Calculations on the band of the Si-O stretch of OH bonded to Al and Si (one mode per cell) at the reacting site after the step O-SiMe3* + Al2Me6 → O-Al2Me5* + SiMe4 (earlier: SiMe3(NMe2) binds at O-H and loses NMe2 as HNMe2) on hydroxylated α-cristobalite SiO2(101) (single silanols, 4.9 OH/nm²) (simulation cell of 1.6 nm²) with r²SCAN+rVV10 (remark: the product may have lower forms) yield a mean length of the bonds involved in the stretch of 1.680 Å, a Cartesian force constant of the bonded pair projected onto the bond axis of 18.8 eV/Å² and a weight of the assigned motion in the band of 67 %.